Simulation summary

We ran r2SCAN+rVV10 on Pu₂URb₂S₆ in C2/m, monoclinic and found that its effective mass of holes in the a direction is 4.4 m0 and its b-axis hole effective mass is 6.0 m0.
When BaZnBO₃F in P6̄, hexagonal is calculated with DFT (r2SCAN), the mh (∥ ab) is 2.0 m0 and the hole effective mass along the c axis is 7.8 m0.